DFT results

[ωB97M-V/SMD//B3LYP-D4 with no outer waters] water-solvated [Mn(C6H6O7)(H2O)3] complex, octahedral, sextet, ligand bound by 1 alcohol OH and 2 carboxyl O, protonated at carboxyl O and coordinated alcohol O; ligand, in any protonation state: citrate: net atomic charge of manganese from intrinsic atomic orbitals = 1.45 e, q_IAO(cit) = -1.70 e, mean net charge per inner-sphere water molecule in the intrinsic atomic orbital basis = 0.08 e, highest IAO charge on any H atom = 0.435 e, spin density condensed to the manganese atom = 4.79
[HSE06 ΔSCF] a-SiO2 on (-201)-oriented β-Ga2O3, Ga atom (bonded to 1 H at 1.60 Å and 3 O at 1.81 to 1.88 Å; bonded to the added H; 0.6 Å into the β-Ga2O3 from the interface) at interstitial H (charge -1; 1.1 Å into the β-Ga2O3 from the interface) in a stack (remark: atoms' shifts narrowly missed their lab check; one small model of the interface; includes a wider rearrangement of the stack; a lower structure may be missing): defect-induced shift in the Ga 2p binding energy of the same atom = -0.99 eV
[RPBE] Ru diffusion along the coincidence interface of Cu(111) with Si-terminated 3C-SiC(111), matched at 13:9 surface cells, rotated by 13.9°, SiC strained by -1.4% and -1.4% (remark: the same calculation in r2SCAN missed its lab check; an idealized interface; may depend on the cell's width): ΔE for moving the solute from its most stable bulk Cu site to the segregation site (negative = downhill) = -0.91 eV
[r2SCAN+rVV10] (Mg, Zr) co-doped layered hexagonal Al0.75Sc0.25N with 4.17% Mg and 4.17% Zr on the cation sites, layers held flat, stress-free, one quasi-random Al32Sc12Zr2Mg2N48 cell: average Bader charge of Al = 2.51 e, average Bader charge of Zr = 2.32 e, average Bader charge of Sc = 1.88 e, average Bader charge of Mg = 1.70 e, average Bader charge of N = -2.31 e